Calculated properties

Q: What does r2SCAN on r2SCAN+rVV10 geometries give for a surface Zr atom (bonded to 6 O, and to Cl of the adsorbate; 1.3 Å below the adsorbate-free surface's top heavy atom; one of 3 alike) beside reacted SiMe2Cl2 (split into C2H6ClSi (on O and Zr) and Cl (on Zr)) on bare m-ZrO2(-111) surface (surface coverage 0.75 nm⁻²) (remark: other products may be lower)?
A: The Bader atomic charge q(Zr) in the electronic ground state is 2.63 e, the Zr Bader charge (core-hole state, incl. hole charge) is 2.65 e and the range of initial-state Zr 3d5/2 core-level shifts among like atoms (max − min) is 0.35 eV.